Computed values

According to ωB97X-D3(BJ), gaseous TaCl5⁻ (doublet, anion of: tantalum pentachloride) has a shortest distance from the central tantalum atom to a ligand chlorine atom of 2.324 Å, a longest Ta–Cl distance from the central atom to a ligand of 2.405 Å, a smallest angle between two Ta–Cl bonds at the same Ta atom of 90 degrees and a widest angle at tantalum between two Ta–Cl bonds of 180 degrees.